Relaxed structures from a DFT study of an O vacancy near the interface of HfO2/SiO2 on Si(110)

They can include metastable forms and reference structures, such as a clean host or a free molecule. Learned potentials proposed many of the starting structures, and made any amorphous part.

A periodic cell (H8Hf68O259Si244, charge +2), relaxed in HSE06:
579
Lattice="10.8885 11.549 0 -10.8885 11.549 0 -0.6497 0.8591 35.8661" pbc="T T T"
Si 2.398 5.85 0.195
Si -8.344 9.858 0.241
Si 2.394 17.4 0.18
Si -2.867 5.998 0.289
Si 1.179 7.906 0.34
Si -4.175 7.972 0.274
Si 6.704 7.973 0.275
Si 2.544 9.86 0.267
Si 7.897 10.033 0.347
Si -2.875 17.548 0.283
Si 1.174 19.455 0.324
Si -2.986 10.034 0.354
Si -4.126 15.508 0.362
Si 6.766 15.509 0.365
Si -4.389 11.926 0.539
Si 6.501 11.926 0.542
Si -2.784 13.596 0.541
Si 8.106 13.595 0.532
Si -8.302 13.678 0.474
Si 2.588 13.68 0.483
Si 1.11 15.485 0.55
Si 1.111 3.936 0.556
Si -9.656 11.767 0.563
Si 1.235 11.769 0.587
Si 3.926 5.958 2.1
Si 3.926 17.507 2.085
Si -5.584 7.901 2.19
Si 5.301 7.903 2.198
Si -7 9.792 2.213
Si 3.887 9.795 2.243
Si -1.548 5.976 2.282
Si -0.165 7.913 2.302
Si -1.557 9.849 2.285
Si -5.539 15.611 2.281
Si 5.351 15.613 2.282
Si -1.553 17.522 2.272
Si -0.172 19.46 2.283
Si -1.563 21.395 2.276
Si -1.449 2.093 2.431
Si -5.711 11.747 2.412
Si 5.179 11.749 2.418
Si -1.449 13.641 2.439
Si -6.957 13.72 2.38
Si 3.933 13.722 2.391
Si -0.126 0.164 2.45
Si -0.194 4.051 2.459
Si -0.121 11.714 2.478
Si -0.195 15.6 2.454
Si 2.591 5.981 4.127
Si 2.589 17.53 4.112
Si -2.881 5.991 4.212
Si -4.271 7.887 4.165
Si 1.191 7.887 4.226
Si 6.615 7.886 4.169
Si -8.325 9.785 4.179
Si -2.895 9.802 4.223
Si 2.569 9.79 4.22
Si 7.989 9.801 4.217
Si -4.23 15.611 4.229
Si 6.658 15.618 4.231
Si -2.887 17.536 4.202
Si 1.186 19.432 4.201
Si 1.209 4.084 4.314
Si -9.642 11.725 4.296
Si -4.25 11.725 4.251
Si 1.248 11.728 4.333
Si 6.64 11.729 4.256
Si -8.351 13.698 4.262
Si -2.907 13.659 4.27
Si 2.542 13.7 4.279
Si 7.979 13.665 4.262
Si 1.209 15.631 4.309
Si -1.527 5.984 6.138
Si 3.916 5.97 6.105
Si -5.609 7.882 6.096
Si 5.276 7.884 6.102
Si -6.956 9.801 6.099
Si 10.71 11.735 6.141
Si -6.955 13.673 6.142
Si -5.606 15.598 6.134
Si 5.281 15.606 6.135
Si -1.533 17.522 6.123
Si 3.911 17.521 6.091
Si -0.159 19.429 6.133
Si -1.533 21.35 6.147
Si -1.524 2.126 6.174
Si -0.167 4.064 6.221
Si -0.149 7.89 6.161
Si -1.529 9.804 6.157
Si 3.935 9.809 6.15
Si -5.611 11.734 6.155
Si -0.166 11.731 6.191
Si 5.281 11.741 6.163
Si -1.52 13.666 6.184
Si 3.935 13.676 6.165
Si -0.167 15.604 6.215
Si -2.898 5.98 8.038
Si -4.272 7.885 8.024
Si 6.608 7.879 8.028
Si -8.324 9.807 8.015
Si -9.671 11.733 7.999
Si -8.331 13.672 8.043
Si -2.91 17.513 8.018
Si 1.215 19.432 8.037
Si 1.209 4.054 8.141
Si 2.576 5.97 8.073
Si 1.227 7.905 8.072
Si -2.902 9.799 8.084
Si 2.585 9.82 8.093
Si 7.962 9.8 8.067
Si -4.251 11.738 8.072
Si 1.221 11.733 8.07
Si 6.632 11.75 8.085
Si -2.878 13.656 8.114
Si 2.576 13.663 8.082
Si 7.996 13.683 8.097
Si -4.247 15.578 8.055
Si 1.211 15.576 8.13
Si 6.634 15.6 8.057
Si 2.572 17.498 8.059
Si 10.659 11.728 9.813
Si -1.48 6.011 9.906
Si -5.639 7.878 9.936
Si -6.982 9.81 9.949
Si -0.157 11.696 9.948
Si -1.482 17.487 9.867
Si -0.171 19.427 9.931
Si -1.487 2.138 9.999
Si 3.919 5.947 10.035
Si -0.12 7.916 9.989
Si 5.251 7.9 9.953
Si -1.531 9.806 10.009
Si -5.624 11.73 9.98
Si 5.267 11.749 10.001
Si -1.487 13.628 10.036
Si -6.993 13.672 9.971
Si 3.888 13.674 10.035
Si -5.613 15.576 9.974
Si 5.305 15.562 9.998
Si 3.922 17.469 10.013
Si -1.54 21.353 9.975
Si -0.161 4.093 10.071
Si 3.906 9.829 10.07
Si -0.158 15.577 10.055
Si 6.756 7.853 11.736
Si -9.786 11.721 11.664
Si -8.588 13.726 11.731
Si -2.838 17.483 11.73
Si -2.833 6.009 11.776
Si -4.211 7.894 11.784
Si -8.411 9.823 11.826
Si -4.11 15.524 11.788
Si 6.849 15.572 11.793
Si 1.256 19.373 11.788
Si 1.258 7.87 11.911
Si -4.26 11.703 11.89
Si 1.144 11.694 11.869
Si 6.646 11.788 11.895
Si 2.383 13.686 11.879
Si 2.606 5.97 12.025
Si -2.832 9.8 11.988
Si 8.021 9.861 11.952
Si -2.856 13.582 11.958
Si 8.106 13.609 11.957
Si 2.565 17.459 11.968
Si 1.049 4.121 12.124
Si 2.585 9.807 12.069
Si 1.046 15.595 12.094
Si -7.075 13.764 13.41
Si 5.379 15.631 13.526
Si -5.829 11.83 13.632
Si 3.845 13.872 13.63
Si -5.577 15.548 13.551
Si -0.127 19.3 13.629
Si -5.557 8.015 13.668
Si 5.654 7.978 13.743
Si -7.008 9.803 13.685
Si -10.897 11.867 13.688
Si 5.176 11.968 13.699
Si -1.646 17.52 13.704
Si -1.208 21.346 13.703
Si -1.651 6.03 13.773
Si -0.075 7.766 13.808
Si 4.269 9.829 13.812
Si -0.213 11.799 13.77
Si 4.076 17.537 13.792
Si 4.149 5.973 13.87
Si -1.39 9.699 13.939
Si -1.63 1.978 14.054
Si -0.457 4.057 14.11
Si -1.763 13.516 14.066
Si -0.444 15.558 14.064
O -9.498 12.14 14.559
O 6.909 8.407 14.792
H -2.629 6.207 14.881
O -4.627 8.475 14.934
H -5.23 12.195 14.915
O 0.993 12.237 14.86
H 5.9 12.227 14.95
H -2.573 17.726 14.852
O 3.305 14.34 15.144
O 0.874 7.596 15.182
O -7.638 9.466 15.182
O -7.794 14.092 15.167
O -5.391 15.239 15.217
O 5.649 15.514 15.191
O 0.581 19.413 15.152
O 3.463 5.315 15.287
O -2.189 9.317 15.34
O 3.515 17.026 15.283
O 4.197 9.481 15.446
O -2.714 13.144 15.384
O 8.359 13.163 15.4
O 0.253 15.88 15.544
O -1.515 20.914 15.573
O 0.165 4.234 15.65
Si -8.728 12.802 15.797
Si 4.128 15.594 15.843
Si -3.698 9.313 15.944
O 7.271 10.803 15.937
Si -6.857 15.458 15.896
Si 7.631 9.239 15.969
O 0.62 10.027 15.992
O -4.041 10.895 16.072
Si 1.29 11.473 16.229
Si 0.052 20.452 16.252
O -7.706 11.75 16.443
Si 1.011 8.54 16.477
Si -8.064 10.163 16.558
O 2.839 11.287 16.62
Si -3.294 12.232 16.622
Si 7.819 12.203 16.604
O 1.17 21.579 16.581
Si 3.547 9.85 16.857
O -9.83 13.15 16.878
O 2.483 8.648 17.138
Si -0.075 16.018 17.107
Si -0.261 4.5 17.185
O -1.619 5.372 17.321
O -3.515 20.069 17.345
O -3.932 8.62 17.363
O -6.968 15.287 17.448
O 4.076 15.479 17.426
O -1.439 16.865 17.398
O 0.594 12.14 17.493
O 6.649 12.902 17.496
O -4.395 13.037 17.521
O -0.023 8.166 17.625
O 9.009 11.737 17.597
O -2.106 11.765 17.614
O -0.308 14.55 17.731
O -0.267 19.819 17.658
O -7.267 9.608 17.838
O 1.103 16.759 17.924
O -0.521 3.13 18.016
O 0.919 5.288 17.956
O 4.547 9.955 18.116
Si 0.598 2.028 18.365
Si 0.542 13.412 18.459
O -3.927 6.042 18.623
O -3.806 17.501 18.609
Si -2.343 5.894 18.655
Si -2.228 17.29 18.723
O -1.939 7.462 19.034
O 1.99 13.845 19.019
Si -4.384 13.424 19.104
Si 6.554 13.383 19.067
O -8.943 14.03 19.137
Hf -4.163 8.121 19.22
Si -0.421 8.083 19.165
O -1.877 18.855 19.228
Hf -3.975 19.534 19.218
Si -0.429 19.618 19.246
O -3.649 14.822 19.302
O 7.269 14.795 19.258
Hf 3.677 15.241 19.332
Si -6.873 9.389 19.418
Hf -7.226 15.325 19.447
O 0.061 0.953 19.483
O -6.342 7.825 19.545
Hf -1.68 11.242 19.462
Hf 9.204 11.19 19.493
Si 1.257 17.098 19.522
Si 1.17 5.57 19.553
O 2.758 5.566 19.74
O 4.836 7.978 19.711
Si 4.287 9.557 19.688
O 5.036 13.592 19.701
O -3.01 9.715 19.758
O 7.797 9.687 19.829
O -0.162 12.784 19.807
O -5.867 13.624 19.804
O 2.825 17.108 19.818
O 0.654 18.586 19.81
O 0.542 7.036 19.917
O -0.447 9.506 19.943
O 7.357 12.239 19.938
O -3.561 12.264 19.924
O -1.97 5.142 20.044
O -5.453 9.994 20.013
O -0.468 21.033 20.011
O -1.902 16.501 20.093
O 2.805 9.88 20.179
O -8.118 9.915 20.252
O 0.551 15.942 20.39
O 0.475 4.459 20.48
O 4.987 16.345 20.481
O -5.864 16.46 20.536
Hf -3.931 4.63 20.656
O 5.343 10.222 20.698
Hf -3.897 16.146 20.758
O -4.311 6.823 20.976
O -4.105 18.338 21.01
Hf -9.243 13.031 21.113
Hf 1.615 13.078 21.139
O 3.029 14.528 21.142
O -7.825 14.529 21.203
Hf -3.985 10.752 21.366
Hf 4.38 18.19 21.351
Hf 4.567 6.756 21.51
O -1.9 11.293 21.509
O 9.107 11.394 21.506
Hf 6.982 10.881 21.607
Hf -0.846 4.929 21.919
O -7.703 12.063 21.892
O 3.165 12.079 21.872
Hf -0.777 16.111 21.902
O -10.163 11.238 22.009
O 0.711 11.257 22.012
Hf 4.609 13.688 22.016
O 6.387 14.66 22.005
O 2.998 19.523 22.007
O -1.401 7.384 22.088
O 3.146 8.054 22.067
Hf -6.265 13.646 22.057
O -4.481 14.634 22.061
O -1.278 19.127 22.116
Hf -0.942 9.401 22.167
Hf -8.432 10.016 22.232
Hf 2.487 10.059 22.181
Hf -0.858 21.103 22.286
O -3.19 9.196 22.397
O -2.933 5.116 22.484
O -5.22 11.886 22.516
O -2.746 16.62 22.512
O 7.821 9.298 22.566
O 5.668 12.034 22.637
O -1.482 14.358 22.665
O 1.026 2.189 22.83
O -1.394 3.129 22.752
O 3.439 5.657 22.808
Hf -3.273 7.163 22.808
O 3.351 17.135 22.783
Hf -3.062 18.738 22.806
O 0.923 8.804 22.885
O 0.983 13.794 22.856
O 0.473 17.102 22.941
O 0.585 5.648 22.963
O -5.363 7.404 23.102
O 5.683 7.463 23.122
O 0.94 20.394 23.066
Hf -0.785 1.023 23.259
Hf -0.759 12.398 23.253
Hf 1.814 7.05 23.475
Hf 1.74 18.526 23.456
O 8.189 12.717 23.707
O -7.139 14.496 23.747
O 3.76 14.468 23.733
Hf 7.572 14.625 23.708
O -7.084 10.002 23.776
O 3.805 10.06 23.791
O -1.182 10.421 23.828
Hf -3.301 14.423 23.76
O -1.146 22.182 23.922
O -2.626 12.518 23.988
O -4.916 16.254 24.439
O 5.975 16.291 24.448
Hf -6.878 16.425 24.548
Hf 4.002 16.432 24.534
Hf -5.888 11.621 24.564
Hf 5.012 11.724 24.607
O -2.59 6.823 24.75
Hf -6.011 8.465 24.664
Hf 4.904 8.536 24.653
O -4.584 10.073 24.651
O 6.32 10.152 24.667
O -4.882 13.409 24.704
O -2.551 18.297 24.749
O 6.058 13.481 24.8
Hf 1.924 13.848 24.766
Hf -8.961 13.877 24.754
O 3.304 18.652 24.825
O 3.368 7.166 24.858
O 0.237 12.626 25
O -10.717 12.794 25.022
O -7.73 12.326 25.239
O 2.08 4.311 25.28
O 3.171 12.349 25.282
O 2.094 15.831 25.28
O 0.698 6.844 25.363
Hf -2.59 10.538 25.449
O 0.676 18.311 25.357
Hf 8.281 10.47 25.492
O -2.936 3.593 25.649
O -2.964 15.047 25.637
Hf -3.738 5.49 26.037
O -5.058 7.106 26.029
O -1.107 9.27 26.034
Hf -3.751 16.999 26.002
O -5.01 18.645 26.014
O -1.147 20.731 25.979
Hf -1.078 7.383 26.115
Hf -1.082 18.849 26.125
O 8.874 12.036 26.429
O -1.969 12.01 26.52
O 4.536 9.25 26.616
O -6.4 9.251 26.631
O -5.578 11.818 26.612
O 3.887 5.432 26.661
O 5.307 11.821 26.662
Hf -4.489 13.883 26.707
Hf 6.467 13.938 26.738
O 3.887 16.984 26.67
Hf 1.74 5.699 26.826
Hf 1.756 17.224 26.824
O -9.273 13.602 26.887
O 1.606 13.599 26.89
Hf -10.991 12.101 27.035
O -3.513 9.806 27.082
Hf -0.069 12.047 27.072
O 7.398 9.799 27.157
O -6.501 14.115 27.184
O 4.426 14.127 27.215
O -2.29 6.178 27.319
O -2.299 17.655 27.314
O 1.765 10.84 27.401
O -9.177 10.853 27.363
Hf -7.638 12.343 27.394
Hf 3.28 12.365 27.433
O -4.681 15.822 27.373
O 6.225 15.868 27.409
Hf 4.465 7.345 27.472
Hf -6.451 7.354 27.509
O 0.146 4.678 27.582
O 2.459 7.557 27.621
O 0.147 16.217 27.585
O 2.428 19.106 27.612
Hf -5.153 10.202 27.93
O -0.096 7.411 27.969
Hf 5.732 10.211 27.957
O -0.133 18.963 27.984
Hf 1.137 9.048 28.289
Hf 1.09 20.605 28.267
Hf -6.486 15.739 28.425
Hf 4.402 15.743 28.44
O -0.432 1.785 28.461
O 2.463 4.557 28.475
O -0.475 10.445 28.517
O -4.057 13.259 28.493
O -0.395 13.286 28.504
O 6.851 13.261 28.524
O 2.462 16.105 28.483
O -0.52 22.025 28.471
Hf 1.041 3.058 28.713
Hf 1.038 14.598 28.716
Hf -1.114 5.694 28.982
O -5.528 8.513 28.964
O 5.328 8.512 28.962
O -6.591 11.443 28.985
O 4.312 11.45 29.031
Hf -1.125 17.221 28.991
O -5.977 17.612 29.033
O 4.879 17.626 29.065
O -8.257 13.374 29.256
O 2.649 13.39 29.269
O -2.839 11.34 29.596
O -2.628 4.647 29.734
O 8.031 11.331 29.651
O -2.646 16.189 29.746
Si -1.396 10.658 29.844
Si -1.397 22.215 29.833
Si -3.573 12.742 29.933
Si 7.318 12.751 29.968
O 0.199 4.363 30.14
O 1.748 8.959 30.096
O 0.183 15.892 30.142
O 1.719 20.517 30.069
O -6.218 14.843 30.323
O 4.673 14.862 30.339
O -1.705 20.752 30.342
O -1.768 9.212 30.355
O -1.157 6.791 30.625
Hf -6.786 12.686 30.577
Hf 4.11 12.706 30.612
O -2.553 13.757 30.634
O -1.164 18.321 30.632
Hf -5.544 7.227 30.676
Hf 5.352 7.219 30.654
O 8.347 13.77 30.652
O -0.502 11.483 30.898
O -4.857 12.462 30.863
O 6.036 12.493 30.907
O -0.486 23.053 30.864
Si -2.715 3.773 31.081
O -3.681 7.533 31.095
Si -2.725 15.303 31.084
O -3.676 19.112 31.055
Si -2.125 7.92 31.223
Si -2.116 19.473 31.209
O -6.925 8.406 31.38
O 3.992 8.393 31.407
Si 2.4 8.49 31.518
Si 2.371 20.043 31.491
O 0.408 2.331 31.63
O 0.415 13.866 31.644
Si 0.05 3.916 31.709
Si 0.042 15.449 31.713
Si -5.706 15.591 31.723
Si 5.189 15.608 31.737
O -6.067 17.136 31.712
O 4.814 17.151 31.742
O 1.794 7.049 31.934
O -4.11 15.45 31.888
O 6.787 15.481 31.882
O 1.773 18.599 31.912
O -1.497 4.119 32.115
O -7.592 11.771 32.112
O 3.298 11.788 32.142
Si -11.121 12.461 32.123
Si -0.231 12.451 32.142
O -1.506 15.643 32.119
O 1.106 4.664 32.673
O 2 9.523 32.679
O 1.097 16.212 32.666
O 1.967 21.073 32.654
O -1.873 8.338 32.765
O -6.462 14.65 32.83
O 4.438 14.653 32.837
O -1.887 19.89 32.754
O 9.279 12.663 32.94
O -1.605 12.675 32.957
Si -8.615 11.035 33.124
O -10.025 11.81 33.094
O 0.861 11.795 33.115
Si 1.292 6.197 33.197
Si 2.281 11.037 33.151
Si 1.278 17.749 33.181
O -0.174 6.619 33.697
O -0.188 18.167 33.683
Si -1.303 7.68 34.099
Si -1.313 19.231 34.087
O 2.276 6.407 34.491
Si -1.924 12.7 34.529
Si 8.962 12.697 34.513
Si -6.529 14.606 34.458
Si 4.36 14.609 34.465
O 2.265 17.963 34.472
O -8.152 10.939 34.688
O 2.739 10.947 34.717
O -2.472 6.894 34.89
H -5.726 8.804 34.95
O -2.714 11.334 34.918
O 8.174 11.331 34.913
O 8.15 14.037 34.942
O -8.071 14.617 34.941
O 2.819 14.617 34.948
O -2.483 18.449 34.881
O -0.631 8.826 35.024
H 5.147 8.803 34.956
O -5.849 13.241 35.02
O 5.038 13.244 35.026
O -2.735 14.042 34.954
O -5.767 15.953 34.965
O 5.12 15.958 34.969
O -0.635 20.376 35.007
O -0.508 1.242 35.238
H -0.491 4.623 35.291
O -0.511 12.787 35.265
H -0.488 16.165 35.283
